Computed values

Compound; Case; Theory; Remark; Domain wall energy per unit area [mJ/m²]; Polarisation jump ΔP across the wall, oxygen not leaving its cation tetrahedron [μC/cm²]
the 180° domain wall on (010) in polar orthorhombic (Pca21) ZrO2; with the tetragonal pattern reversed and the polar layers shifted by half a cell, at +2% biaxial strain across the polar axis; PBEsol; not checked against measurements; 244.3; 93.1